Relaxed structures from a DFT study of P substituting for Cu at the coincidence interface of Al-terminated θ-CuAl2(001) with Ta-terminated WC-type TaN(0001)

They can include metastable forms and reference structures, such as a clean host or a free molecule. Learned potentials proposed many of the starting structures, and made any amorphous part.

A slab (Al62Cu31N45Ta60), relaxed in r2SCAN with the first 48 atoms held:
198
Lattice="6.0007 6.0007 0 -12.0015 6.0007 0 0 0 35.52" pbc="T T F"
N 1.68 2.054 13.746
N -9.531 5.256 13.701
N -1.928 5.659 13.749
N 5.671 6.046 13.747
N -4.745 6.469 13.737
N -7.523 7.259 13.728
N -5.535 9.249 13.729
N -1.137 2.862 13.8
N -3.934 3.651 13.75
N 3.668 4.057 13.757
N -6.737 4.447 13.77
N 0.883 4.844 13.791
N 2.879 6.842 13.792
N 0.071 7.654 13.776
N -2.721 8.462 13.771
Ta -2.366 4.076 15.233
Ta -5.137 4.861 15.187
Ta -7.973 5.676 15.172
Ta -0.339 6.023 15.22
Ta -10.721 6.429 15.155
Ta -3.154 6.846 15.186
Ta 1.687 8.048 15.224
Ta -8.712 8.436 15.191
Ta -3.969 9.682 15.174
Ta -6.727 10.421 15.196
Ta -1.525 1.22 15.271
Ta 0.488 3.234 15.269
Ta 2.478 5.23 15.32
Ta -5.948 7.657 15.251
Ta -1.124 8.832 15.311
Cu -6.841 4.748 17.242
Cu -3.059 8.53 17.239
Cu -9.945 7.494 17.337
Cu -5.804 11.642 17.342
Cu -2.603 2.602 17.419
Cu -0.912 4.29 17.423
Al -4.739 3.614 17.632
Al -9.335 5.018 17.601
Al -1.927 6.425 17.613
Al -4.758 6.456 17.589
Al 0.818 6.852 17.598
Al -8.035 9.699 17.561
Al -7.471 7.071 17.698
Al -5.394 9.16 17.7
Al -0.283 1.967 17.804
Al 1.44 4.119 17.8
Al 3.557 6.237 17.795
Al -1.16 8.836 18.72
Ta -1.534 1.256 6.513
Ta 0.467 3.257 6.513
Ta -2.331 4.054 6.514
Ta -5.13 4.853 6.506
Ta 2.467 5.257 6.514
Ta -7.932 5.655 6.499
Ta -0.33 6.055 6.514
Ta -10.735 6.457 6.502
Ta -3.13 6.854 6.506
Ta -5.932 7.655 6.5
Ta 1.67 8.055 6.514
Ta -8.734 8.458 6.503
Ta -1.129 8.854 6.508
Ta -3.931 9.655 6.499
Ta -6.734 10.458 6.503
N 1.665 2.059 7.98
N -1.133 2.856 7.989
N -3.932 3.654 7.987
N 3.666 4.058 7.981
N -6.732 4.454 7.979
N 0.868 4.856 7.99
N -9.534 5.257 7.972
N -1.931 5.655 7.987
N 5.665 6.058 7.98
N -4.732 6.455 7.978
N 2.868 6.856 7.99
N -7.534 7.257 7.973
N 0.069 7.655 7.988
N -2.731 8.455 7.979
N -5.534 9.257 7.973
Ta -1.528 1.251 9.415
Ta 0.472 3.251 9.415
Ta -2.326 4.049 9.414
Ta -5.126 4.849 9.405
Ta 2.473 5.251 9.417
Ta -7.927 5.65 9.395
Ta -0.326 6.05 9.416
Ta -10.729 6.452 9.398
Ta -3.125 6.85 9.405
Ta -5.927 7.65 9.396
Ta 1.674 8.05 9.416
Ta -8.729 8.452 9.401
Ta -1.125 8.849 9.409
Ta -3.926 9.65 9.395
Ta -6.729 10.452 9.401
N -9.531 5.253 10.846
N 1.668 2.058 10.859
N -1.13 2.853 10.879
N -3.93 3.651 10.87
N 3.667 4.057 10.863
N -6.73 4.449 10.861
N 0.871 4.853 10.88
N -1.928 5.653 10.87
N 5.666 6.056 10.86
N -4.731 6.454 10.858
N 2.871 6.853 10.88
N -7.53 7.255 10.851
N 0.071 7.653 10.875
N -2.726 8.453 10.861
N -5.531 9.253 10.851
Ta -1.528 1.252 12.337
Ta 0.471 3.251 12.336
Ta -2.327 4.05 12.325
Ta -5.129 4.849 12.31
Ta 2.473 5.251 12.339
Ta -7.926 5.648 12.294
Ta -0.324 6.051 12.329
Ta -10.73 6.453 12.293
Ta -3.126 6.852 12.31
Ta -5.928 7.651 12.302
Ta 1.673 8.048 12.329
Ta -8.728 8.453 12.304
Ta -1.126 8.85 12.332
Ta -3.925 9.649 12.295
Ta -6.73 10.452 12.305
Cu -3.782 1.984 19.333
Cu -0.328 5.447 19.344
Cu -9.162 8.383 19.329
Cu -6.737 10.834 19.303
Cu -6.322 5.269 19.461
Cu -3.539 8.007 19.461
Al -2.271 3.937 19.857
Al -10.628 6.291 19.888
Al -1.503 1.144 20.359
Al 0.53 3.161 20.39
Al -5.45 9.158 20.629
Al -5.521 3.153 20.721
Al 3.381 4.271 20.693
Al -8.652 4.354 20.655
Al -4.238 5.968 20.695
Al 1.552 6.094 20.672
Al -7.393 7.216 20.666
Al -1.447 7.211 20.742
Cu -6.427 11.229 21.618
Cu -3.452 2.197 21.685
Cu -0.556 5.109 21.706
Cu -9.521 8.072 21.671
Cu -6.498 5.192 21.843
Cu -3.463 8.218 21.858
Al 0.433 1.237 22.811
Al -1.46 3.127 22.938
Al 1.462 4.122 22.896
Al -4.385 4.255 22.88
Al 3.427 6.11 22.854
Al 0.48 7.133 22.905
Al -5.53 7.296 22.942
Al -7.507 9.149 22.858
Al -8.562 6.076 23.03
Al -2.533 6.169 22.953
Al -1.401 9.128 23.036
Al -4.477 10.204 23.057
Cu -6.548 11.252 24.005
Cu -3.511 2.201 24.055
Cu -9.557 8.128 24.122
Cu -6.345 5.235 24.241
Cu -0.582 5.158 24.205
Cu -3.456 8.205 24.353
Cu -5.977 8.995 24.826
Al 1.614 5.783 25.216
Al -10.512 6.11 25.225
Al -1.561 1.091 25.263
Al 0.464 3.102 25.267
Al 3.579 3.988 25.348
Al -8.323 4.256 25.339
Al -7.634 7.145 25.408
Al -0.336 7.758 25.394
Al -4.508 4.11 25.557
Al -2.427 6.028 25.636
Cu -2.002 3.511 25.693
Al -4.955 6.856 25.7
Cu 2.111 7.875 26.361
Cu -6.409 11.034 26.44
Cu -6.428 5.257 26.834
Cu -9.603 7.964 26.76
Al -4.479 9.347 26.758
Al 1.594 4.068 27.621
Al 3.374 6.058 27.6
Al -0.237 1.886 27.709
Al -1.057 4.625 27.713
Al -5.588 3.175 27.916
Al 0.733 6.556 27.886
Al -1.837 7.396 27.872
Al -7.595 9.421 27.936
Al -10.415 5.832 28.006
Al -2.238 10.022 28.043
Al -3.797 5.378 28.056
Al -7.948 6.721 28.125
Al -2.854 2.778 28.379
Al -5.422 7.391 28.352
Cu 5.364 5.657 28.815

A slab (Al62Cu30N45PTa60), relaxed in r2SCAN with the first 48 atoms held:
198
Lattice="6.0007 6.0007 0 -12.0015 6.0007 0 0 0 35.52" pbc="T T F"
N 1.68 2.054 13.746
N -9.531 5.256 13.701
N -1.928 5.659 13.749
N 5.671 6.046 13.747
N -4.745 6.469 13.737
N -7.523 7.259 13.728
N -5.535 9.249 13.729
N -1.137 2.862 13.8
N -3.934 3.651 13.75
N 3.668 4.057 13.757
N -6.737 4.447 13.77
N 0.883 4.844 13.791
N 2.879 6.842 13.792
N 0.071 7.654 13.776
N -2.721 8.462 13.771
Ta -2.366 4.076 15.233
Ta -5.137 4.861 15.187
Ta -7.973 5.676 15.172
Ta -0.339 6.023 15.22
Ta -10.721 6.429 15.155
Ta -3.154 6.846 15.186
Ta 1.687 8.048 15.224
Ta -8.712 8.436 15.191
Ta -3.969 9.682 15.174
Ta -6.727 10.421 15.196
Ta -1.525 1.22 15.271
Ta 0.488 3.234 15.269
Ta 2.478 5.23 15.32
Ta -5.948 7.657 15.251
Ta -1.124 8.832 15.311
Cu -6.841 4.748 17.242
Cu -3.059 8.53 17.239
Cu -9.945 7.494 17.337
Cu -5.804 11.642 17.342
Cu -2.603 2.602 17.419
Cu -0.912 4.29 17.423
Al -4.739 3.614 17.632
Al -9.335 5.018 17.601
Al -1.927 6.425 17.613
Al -4.758 6.456 17.589
Al 0.818 6.852 17.598
Al -8.035 9.699 17.561
Al -7.471 7.071 17.698
Al -5.394 9.16 17.7
Al -0.283 1.967 17.804
Al 1.44 4.119 17.8
Al 3.557 6.237 17.795
Al -1.16 8.836 18.72
Ta -1.534 1.257 6.514
Ta 0.467 3.257 6.513
Ta -2.331 4.054 6.514
Ta -5.13 4.853 6.507
Ta 2.467 5.257 6.514
Ta -7.932 5.655 6.5
Ta -0.331 6.055 6.515
Ta -10.735 6.458 6.503
Ta -3.13 6.854 6.507
Ta -5.932 7.655 6.5
Ta 1.669 8.055 6.515
Ta -8.735 8.458 6.504
Ta -1.129 8.854 6.508
Ta -3.931 9.655 6.5
Ta -6.734 10.458 6.504
N 1.665 2.059 7.98
N -1.133 2.856 7.989
N -3.932 3.654 7.987
N 3.665 4.059 7.981
N -6.732 4.454 7.979
N 0.868 4.856 7.99
N -9.534 5.257 7.973
N -1.931 5.655 7.987
N 5.665 6.059 7.98
N -4.732 6.455 7.978
N 2.867 6.856 7.99
N -7.534 7.258 7.973
N 0.069 7.655 7.988
N -2.731 8.455 7.979
N -5.534 9.258 7.973
Ta -1.528 1.251 9.416
Ta 0.472 3.252 9.416
Ta -2.326 4.05 9.414
Ta -5.126 4.849 9.405
Ta 2.473 5.252 9.417
Ta -7.927 5.65 9.396
Ta -0.326 6.05 9.416
Ta -10.729 6.452 9.399
Ta -3.126 6.85 9.405
Ta -5.927 7.651 9.397
Ta 1.674 8.05 9.416
Ta -8.729 8.453 9.401
Ta -1.125 8.849 9.409
Ta -3.927 9.65 9.396
Ta -6.729 10.452 9.401
N -9.531 5.253 10.846
N 1.668 2.058 10.859
N -1.131 2.853 10.879
N -3.93 3.651 10.87
N 3.667 4.057 10.863
N -6.73 4.449 10.861
N 0.871 4.853 10.88
N -1.928 5.653 10.87
N 5.666 6.056 10.86
N -4.731 6.454 10.858
N 2.87 6.853 10.88
N -7.53 7.255 10.851
N 0.07 7.653 10.875
N -2.726 8.454 10.861
N -5.532 9.254 10.851
Ta -1.529 1.252 12.337
Ta 0.471 3.251 12.337
Ta -2.327 4.05 12.325
Ta -5.129 4.849 12.311
Ta 2.473 5.251 12.34
Ta -7.926 5.649 12.295
Ta -0.324 6.051 12.329
Ta -10.731 6.453 12.293
Ta -3.126 6.853 12.311
Ta -5.928 7.652 12.303
Ta 1.672 8.048 12.33
Ta -8.728 8.453 12.305
Ta -1.126 8.851 12.333
Ta -3.925 9.65 12.296
Ta -6.73 10.452 12.306
Cu -3.768 1.938 19.348
Cu -9.162 8.389 19.344
Cu -6.727 10.831 19.309
Cu -6.299 5.253 19.444
Cu -0.304 5.44 19.38
Cu -3.545 7.961 19.437
Al -2.254 3.914 19.823
Al -10.606 6.291 19.887
Al -1.479 1.142 20.364
Al 0.567 3.168 20.419
Al -5.459 9.135 20.632
Al -2.654 10.324 20.633
Al -5.477 3.148 20.711
Al 3.422 4.264 20.729
Al -4.225 5.919 20.699
Al -7.388 7.194 20.668
Al 1.554 6.107 20.782
Al -1.435 7.216 20.757
Cu -6.373 11.249 21.628
Cu -3.406 2.191 21.714
Cu -9.473 8.076 21.718
Cu -0.513 5.118 21.772
Cu -6.457 5.17 21.813
Cu -3.485 8.156 21.816
Al 0.463 1.289 22.848
Al -4.378 4.149 22.947
Al 3.491 6.118 22.899
Al -7.416 9.14 22.885
Al -1.466 3.155 22.999
Al 1.562 4.138 22.955
Al -8.488 6.051 23.037
Al -2.491 6.132 22.98
Al -5.516 7.218 22.993
Al -1.477 9.131 22.983
Al -4.458 10.137 23.044
Al 0.42 7.222 23.054
Cu -6.49 11.284 24.022
Cu -3.522 2.096 24.126
Cu -6.408 5.121 24.233
Cu -0.497 5.202 24.241
Cu -9.423 8.114 24.198
Cu -3.566 8.113 24.329
Al -4.062 5.736 25.004
Cu -5.898 9.125 24.976
Al -10.389 6.075 25.111
Al 0.461 3.071 25.206
Al -1.465 1.25 25.26
Al 3.637 4.11 25.28
Al 1.636 5.95 25.306
Al -2.49 10.146 25.278
Al -5.433 3.143 25.447
Cu -2.358 3.887 25.417
Al -7.286 7.126 25.405
Al -1.506 7.367 25.44
Cu -6.282 11.231 26.474
Cu -3.572 1.88 26.589
Al -4.636 7.773 26.617
Cu -5.785 5.413 26.677
Al -0.612 5.141 26.753
Cu -9.238 7.788 26.856
Al 0.356 1.432 27.458
Al 1.802 3.934 27.463
Al -9.803 5.1 27.493
Al -3.269 5.321 27.502
Al 3.724 5.932 27.549
Al -7.06 9.072 27.477
Al -7.361 3.773 27.7
Al -1.753 2.931 27.774
Al -7.611 6.45 28.153
Al 1.212 6.426 28.199
Al -4.808 3.132 28.291
Al -1.284 7.25 28.39
P -4.877 9.2 28.546
Al -5.468 5.414 29.286
Al -3.668 7.319 29.401

A slab (Al62Cu30N45PTa60), relaxed in r2SCAN with the first 48 atoms held:
198
Lattice="6.0007 6.0007 0 -12.0015 6.0007 0 0 0 35.52" pbc="T T F"
N 1.68 2.054 13.746
N -9.531 5.256 13.701
N -1.928 5.659 13.749
N 5.671 6.046 13.747
N -4.745 6.469 13.737
N -7.523 7.259 13.728
N -5.535 9.249 13.729
N -1.137 2.862 13.8
N -3.934 3.651 13.75
N 3.668 4.057 13.757
N -6.737 4.447 13.77
N 0.883 4.844 13.791
N 2.879 6.842 13.792
N 0.071 7.654 13.776
N -2.721 8.462 13.771
Ta -2.366 4.076 15.233
Ta -5.137 4.861 15.187
Ta -7.973 5.676 15.172
Ta -0.339 6.023 15.22
Ta -10.721 6.429 15.155
Ta -3.154 6.846 15.186
Ta 1.687 8.048 15.224
Ta -8.712 8.436 15.191
Ta -3.969 9.682 15.174
Ta -6.727 10.421 15.196
Ta -1.525 1.22 15.271
Ta 0.488 3.234 15.269
Ta 2.478 5.23 15.32
Ta -5.948 7.657 15.251
Ta -1.124 8.832 15.311
Cu -6.841 4.748 17.242
Cu -3.059 8.53 17.239
Cu -9.945 7.494 17.337
Cu -5.804 11.642 17.342
Cu -2.603 2.602 17.419
Cu -0.912 4.29 17.423
Al -4.739 3.614 17.632
Al -9.335 5.018 17.601
Al -1.927 6.425 17.613
Al -4.758 6.456 17.589
Al 0.818 6.852 17.598
Al -8.035 9.699 17.561
Al -7.471 7.071 17.698
Al -5.394 9.16 17.7
Al -0.283 1.967 17.804
Al 1.44 4.119 17.8
Al 3.557 6.237 17.795
Al -1.16 8.836 18.72
Ta -1.534 1.257 6.513
Ta 0.467 3.257 6.513
Ta -2.331 4.054 6.514
Ta -5.13 4.853 6.507
Ta 2.467 5.257 6.514
Ta -7.932 5.655 6.5
Ta -0.33 6.055 6.515
Ta -10.735 6.457 6.503
Ta -3.13 6.854 6.507
Ta -5.932 7.655 6.5
Ta 1.67 8.055 6.515
Ta -8.734 8.458 6.504
Ta -1.129 8.854 6.508
Ta -3.931 9.655 6.5
Ta -6.734 10.458 6.504
N 1.665 2.059 7.98
N -1.133 2.856 7.989
N -3.932 3.654 7.987
N 3.666 4.058 7.981
N -6.732 4.454 7.979
N 0.868 4.856 7.99
N -9.534 5.257 7.973
N -1.931 5.655 7.987
N 5.665 6.059 7.98
N -4.732 6.455 7.978
N 2.868 6.856 7.99
N -7.534 7.257 7.973
N 0.069 7.655 7.988
N -2.731 8.455 7.979
N -5.534 9.258 7.973
Ta -1.528 1.251 9.416
Ta 0.472 3.252 9.415
Ta -2.326 4.05 9.414
Ta -5.126 4.849 9.405
Ta 2.473 5.251 9.417
Ta -7.927 5.65 9.395
Ta -0.326 6.05 9.416
Ta -10.729 6.452 9.398
Ta -3.125 6.85 9.405
Ta -5.927 7.651 9.397
Ta 1.674 8.05 9.416
Ta -8.729 8.452 9.401
Ta -1.125 8.849 9.409
Ta -3.927 9.65 9.396
Ta -6.729 10.452 9.401
N -9.531 5.253 10.846
N 1.668 2.058 10.859
N -1.13 2.853 10.879
N -3.93 3.651 10.87
N 3.667 4.057 10.863
N -6.73 4.449 10.861
N 0.871 4.853 10.88
N -1.928 5.653 10.87
N 5.666 6.056 10.86
N -4.731 6.454 10.858
N 2.871 6.853 10.88
N -7.53 7.255 10.851
N 0.071 7.653 10.875
N -2.726 8.454 10.861
N -5.531 9.254 10.851
Ta -1.528 1.252 12.337
Ta 0.471 3.251 12.336
Ta -2.327 4.05 12.325
Ta -5.129 4.849 12.31
Ta 2.473 5.251 12.34
Ta -7.926 5.649 12.294
Ta -0.324 6.051 12.329
Ta -10.73 6.453 12.293
Ta -3.126 6.852 12.31
Ta -5.928 7.652 12.303
Ta 1.673 8.048 12.329
Ta -8.728 8.453 12.305
Ta -1.126 8.85 12.333
Ta -3.925 9.65 12.295
Ta -6.73 10.452 12.305
Cu -3.777 1.964 19.346
Cu -9.167 8.396 19.333
Cu -6.742 10.841 19.308
Cu -6.308 5.278 19.438
Cu -0.315 5.448 19.37
Cu -3.544 8.028 19.46
Al -2.283 3.948 19.85
Al -10.634 6.3 19.878
Al -1.509 1.145 20.369
Al 0.53 3.176 20.422
Al -8.661 4.354 20.606
Al -5.459 9.174 20.645
Al -5.518 3.143 20.714
Al 3.385 4.284 20.706
Al -4.21 5.968 20.661
Al -7.394 7.23 20.66
Al 1.539 6.119 20.754
Al -1.464 7.2 20.757
Cu -6.436 11.238 21.635
Cu -3.444 2.201 21.712
Cu -9.527 8.081 21.676
Cu -0.55 5.125 21.758
Cu -6.483 5.208 21.801
Cu -3.485 8.192 21.844
Al 0.429 1.226 22.836
Al -4.356 4.253 22.817
Al 1.532 4.18 22.922
Al 3.455 6.152 22.9
Al -1.422 9.115 22.913
Al -7.492 9.157 22.882
Al -1.452 3.153 22.971
Al -8.579 6.073 22.961
Al -2.531 6.153 23.042
Al 0.45 7.152 23.022
Al -5.545 7.3 22.959
Al -4.534 10.178 23.064
Cu -3.51 2.243 24.09
Cu -9.519 8.103 24.123
Cu -6.577 11.258 24.076
Cu -6.284 5.178 24.16
Cu -0.516 5.169 24.281
Cu -3.507 8.204 24.292
Cu -6.043 9.005 24.929
Al 0.498 3.033 25.116
Al -8.362 4.322 25.137
Al -10.577 6.002 25.204
Al 1.635 5.98 25.309
Al -1.596 1.062 25.418
Al 3.639 4.053 25.351
Al -7.636 7.119 25.379
Al -0.121 8.636 25.397
Al -4.138 4.526 25.478
Cu -1.872 3.548 25.711
Al -2.119 6.633 25.67
Al -4.911 7.077 26.033
Cu -3.848 2.183 26.376
Cu -4.162 9.486 26.445
Cu -6.419 5.174 26.544
Cu -9.745 7.794 26.723
Al -0.388 4.957 27.073
Al 2.083 4.125 27.5
Al -6.513 9.017 27.491
Al -0.025 2.14 27.558
Al -10.445 5.548 27.884
Al 4.134 5.991 27.913
Al -2.091 9.993 27.861
Al -2.961 5.358 28.004
Al -5.184 3.506 28.059
Al -7.976 6.702 28.06
Al -1.036 7.429 28.073
Al 1.518 6.693 28.153
Al -2.437 2.782 28.305
Al -3.656 7.911 28.362
Al -5.548 6.154 28.742
P -6.3 10.746 29.104

A slab (Al62Cu30N45PTa60), relaxed in r2SCAN with the first 48 atoms held:
198
Lattice="6.0007 6.0007 0 -12.0015 6.0007 0 0 0 35.52" pbc="T T F"
N 1.68 2.054 13.746
N -9.531 5.256 13.701
N -1.928 5.659 13.749
N 5.671 6.046 13.747
N -4.745 6.469 13.737
N -7.523 7.259 13.728
N -5.535 9.249 13.729
N -1.137 2.862 13.8
N -3.934 3.651 13.75
N 3.668 4.057 13.757
N -6.737 4.447 13.77
N 0.883 4.844 13.791
N 2.879 6.842 13.792
N 0.071 7.654 13.776
N -2.721 8.462 13.771
Ta -2.366 4.076 15.233
Ta -5.137 4.861 15.187
Ta -7.973 5.676 15.172
Ta -0.339 6.023 15.22
Ta -10.721 6.429 15.155
Ta -3.154 6.846 15.186
Ta 1.687 8.048 15.224
Ta -8.712 8.436 15.191
Ta -3.969 9.682 15.174
Ta -6.727 10.421 15.196
Ta -1.525 1.22 15.271
Ta 0.488 3.234 15.269
Ta 2.478 5.23 15.32
Ta -5.948 7.657 15.251
Ta -1.124 8.832 15.311
Cu -6.841 4.748 17.242
Cu -3.059 8.53 17.239
Cu -9.945 7.494 17.337
Cu -5.804 11.642 17.342
Cu -2.603 2.602 17.419
Cu -0.912 4.29 17.423
Al -4.739 3.614 17.632
Al -9.335 5.018 17.601
Al -1.927 6.425 17.613
Al -4.758 6.456 17.589
Al 0.818 6.852 17.598
Al -8.035 9.699 17.561
Al -7.471 7.071 17.698
Al -5.394 9.16 17.7
Al -0.283 1.967 17.804
Al 1.44 4.119 17.8
Al 3.557 6.237 17.795
Al -1.16 8.836 18.72
Ta -1.534 1.257 6.514
Ta 0.467 3.257 6.513
Ta -2.331 4.054 6.514
Ta -5.13 4.853 6.507
Ta 2.467 5.257 6.514
Ta -7.932 5.655 6.5
Ta -0.331 6.055 6.515
Ta -10.735 6.458 6.503
Ta -3.13 6.854 6.507
Ta -5.932 7.655 6.5
Ta 1.669 8.055 6.515
Ta -8.735 8.458 6.504
Ta -1.129 8.854 6.508
Ta -3.931 9.655 6.5
Ta -6.734 10.458 6.504
N 1.665 2.059 7.98
N -1.133 2.856 7.989
N -3.932 3.654 7.987
N 3.665 4.059 7.981
N -6.732 4.454 7.979
N 0.868 4.856 7.99
N -9.534 5.257 7.973
N -1.931 5.655 7.987
N 5.665 6.059 7.98
N -4.732 6.455 7.978
N 2.867 6.856 7.99
N -7.534 7.258 7.973
N 0.069 7.655 7.988
N -2.731 8.455 7.979
N -5.534 9.258 7.973
Ta -1.528 1.251 9.416
Ta 0.472 3.252 9.416
Ta -2.326 4.05 9.414
Ta -5.126 4.849 9.405
Ta 2.473 5.251 9.417
Ta -7.927 5.65 9.396
Ta -0.326 6.05 9.416
Ta -10.729 6.452 9.399
Ta -3.126 6.85 9.405
Ta -5.927 7.65 9.397
Ta 1.674 8.05 9.416
Ta -8.729 8.452 9.401
Ta -1.125 8.849 9.409
Ta -3.927 9.65 9.396
Ta -6.729 10.452 9.401
N -9.531 5.253 10.846
N 1.668 2.058 10.859
N -1.131 2.853 10.879
N -3.93 3.651 10.87
N 3.667 4.057 10.863
N -6.73 4.449 10.861
N 0.871 4.853 10.88
N -1.928 5.653 10.87
N 5.666 6.056 10.86
N -4.731 6.454 10.858
N 2.871 6.853 10.88
N -7.53 7.255 10.851
N 0.07 7.653 10.875
N -2.726 8.454 10.861
N -5.532 9.254 10.851
Ta -1.529 1.252 12.337
Ta 0.471 3.252 12.336
Ta -2.327 4.05 12.325
Ta -5.129 4.849 12.311
Ta 2.473 5.251 12.34
Ta -7.926 5.649 12.295
Ta -0.324 6.051 12.329
Ta -10.731 6.453 12.293
Ta -3.126 6.853 12.31
Ta -5.928 7.652 12.303
Ta 1.673 8.048 12.33
Ta -8.728 8.453 12.305
Ta -1.126 8.851 12.333
Ta -3.925 9.65 12.295
Ta -6.73 10.452 12.306
Cu -9.15 8.405 19.335
Cu -6.723 10.845 19.315
Cu -3.776 1.956 19.352
Cu -6.354 5.248 19.445
Cu -0.298 5.447 19.373
Cu -3.562 8.006 19.444
Al -2.276 3.947 19.832
Al -10.607 6.301 19.868
Al -1.483 1.149 20.366
Al 0.562 3.182 20.402
Al -5.47 9.151 20.649
Al -2.68 10.322 20.619
Al -5.519 3.136 20.718
Al 3.441 4.274 20.74
Al -4.296 5.964 20.651
Al -7.392 7.197 20.661
Al 1.564 6.11 20.778
Al -1.468 7.213 20.755
Cu -6.369 11.259 21.649
Cu -3.434 2.206 21.715
Cu -9.476 8.086 21.676
Cu -0.522 5.142 21.761
Cu -6.503 5.169 21.817
Cu -3.51 8.169 21.837
Al 0.518 1.26 22.858
Al -1.411 3.132 22.861
Al -4.438 4.202 22.901
Al 1.582 4.184 22.894
Al -2.559 6.101 22.926
Al 3.538 6.153 22.909
Al -7.359 9.161 22.915
Al -8.521 6.05 23.015
Al -5.523 7.201 23.021
Al 0.441 7.239 23.033
Al -1.518 9.131 23.002
Al -4.445 10.136 23.091
Cu -3.439 2.194 24.106
Cu -9.401 8.145 24.093
Cu -6.44 11.283 24.082
Cu -6.436 5.096 24.238
Cu -0.469 5.139 24.248
Cu -3.581 8.077 24.38
Al -4.098 5.671 25.121
Cu -5.834 9.149 25.064
Al -1.289 1.292 25.198
Al 0.673 3.119 25.197
Al 3.622 4.186 25.248
Al -10.287 6.065 25.176
Al -1.458 7.226 25.214
Al 1.693 6.092 25.303
Al -7.388 7.183 25.315
Al -5.533 3.069 25.434
P -2.356 3.99 25.438
Al -2.306 9.987 25.516
Cu -3.449 2.138 26.512
Cu -6.186 11.447 26.628
Cu -6.208 5.256 26.676
Al -4.996 7.525 26.731
Cu -9.301 8.101 26.684
Al -0.467 5.231 26.836
Cu -4.304 9.83 27.055
Al 0.146 1.937 27.503
Al 1.958 4.257 27.484
Al -7.01 9.357 27.464
Al 3.787 6.214 27.567
Al -2.941 5.896 27.705
Al -1.082 7.867 27.788
Al -10.077 6.067 27.927
Al -2.01 3.397 27.994
Al -4.829 3.606 28.107
Al 1.286 6.793 28.125
Al -7.543 6.922 28.147
Al -8.047 4.304 28.274
Al -3.552 8.194 28.929
Al -5.301 6.005 29.17
